HSE06 predicts that Y8CSe4S3 [R-3m] has a theoretical band gap of 0.00 eV.

HSE06 predicts that CaCu<sub>3</sub>Ga<sub>2</sub>Ru<sub>2</sub>O<sub>12</sub> [Pn-3] has a theoretical band gap of 1.83 eV.

r²SCAN predicts that ZrTi<sub>4</sub>Se<sub>8</sub> [R-3m] has a theoretical band gap of 0.00 eV.

r²SCAN gives SrPdAl3 [I4mm] a theoretical band gap of 0.00 eV.